DFT results

DFT-PBEsol predicts that the (110) surface of Sc2RhZn (P4/mmm) (9.1 Å film) has a density of states within about 0.2 eV of the Fermi energy of 0.777 states/eV per atom.